DFT results

DFT (PBEsol) gives La2CdZnAs2O2 (P-4m2) a θD from elastic constants of 288.6 K. DFT (PBEsol) predicts that lithium trichlorostannate (P1) has a θD from elastic constants of 149.5 K. DFT (PBEsol) gives IrPb (Cmcm) a θD from elastic constants of 214.5 K. DFT (PBEsol) gives wurtzite-derived Mg₂SbN₃ a θD from elastic constants of 511.1 K. PET-OMat-S (machine-learned potential) predicts that chromium diarsenide (Pa3̄) has a θD from elastic constants of 125.9 K. r2SCAN meta-GGA gives Sr₂CoAl (R3m) (with the lattice vectors of Sr₂PdAl) a θD from elastic constants of 157.3 K. DFT (PBEsol) gives RbTl2TaSe4 (I-42m) a θD from elastic constants of 99.09 K. HSE06 hybrid DFT predicts that SrPdIrAl5 (Imm2) has a θD from elastic constants of 337.4 K. r2SCAN meta-GGA predicts that BeZn3S3Se (Cm) has a θD from elastic constants of 381.6 K. r2SCAN meta-GGA gives YCuGa (C2/m) (with the lattice vectors of YAgGa) a θD from elastic constants of 301.2 K. DFT (PBEsol) gives VMo₅ (Cmmm) a θD from elastic constants of 467.4 K. DFT (PBEsol) gives dhcp palladium a θD from elastic constants of 276.5 K. In experiments on Pd (fcc, Fm-3m), the Debye temperature is 275 K (calorimetric, approximate). DFT (PBEsol) gives Rb2PbCl4 (C2/m) a θD from elastic constants of 135.6 K. DFT (PBEsol) predicts that Pb₄MgS₅ (I4) has a θD from elastic constants of 235.2 K. HSE06 hybrid DFT predicts that FrCrS₂ (R3̄m) has a θD from elastic constants of 284.3 K. DFT (PBEsol) gives Mg₂CuAlS₄ (I4̄2m) a θD from elastic constants of 359.2 K. DFT (PBEsol) gives Ta₄WCr₃N₄ (Amm2) a θD from elastic constants of 545.0 K. r2SCAN meta-GGA predicts that CdPbTe₂ (P4/mmm) has a θD from elastic constants of 183.5 K. DFT (PBEsol) gives Cd₄ZnSeTe₄ (I4̄m2) a θD from elastic constants of 174.3 K. r2SCAN meta-GGA gives MgIrRuNiC (Pmmm) a θD from elastic constants of 456.5 K. optB88-vdW gives LaTlS2 (R-3m) (on the lattice of LaTlSe2) a θD from elastic constants of 190.8 K. r2SCAN meta-GGA predicts that Cs₂KRbTe₆ (Cm) has a θD from elastic constants of 120.8 K. DFT (PBEsol) gives HgSiSe (P3m1) a θD from elastic constants of 160.0 K. DFT (PBEsol) predicts that CaCrBr6 (R-3) has a θD from elastic constants of 180.2 K.